Calculated properties

formula; space group; system; method; computed band gap [eV]
TiPtSi2; Pmmm; -; DFT-LDA; 0.00
MnV; Pm-3m; -; PBEsol+DMFT; 0.00
KInF3; R3; -; r2SCAN0; 5.35
MnSnGe; I4mm; parallel spin configuration; DFT (PBEsol); 0.00